DFT results

We ran MACE-MPA-0 (machine-learned potential) on In2GeHfO7 in Cm, no. 8 (biaxial ε∥ = +1.5%, (001) plane) and found that its mean atomic volume is 14.8 A^3/atom.
When TiNbN2 in P-6m2, no. 187 (under uniaxial strain of +3% in the [0001] direction) is calculated with r²SCAN, the DOS near EF (about ±0.2 eV) is 0.429 states/eV per atom and the avg. Fermi velocity vF is 3.615 10⁵ m/s.
We ran HSE06@PBE on CdGeO2 in Pnma, no. 62 and found that its theoretical minimum direct band gap is 2.934 eV.
We ran PBEsol on Sr2NbTiO6 in P4/mmm, no. 123 (at a pressure of 2 GPa) and found that its mean atomic volume is 12.3 A^3/atom.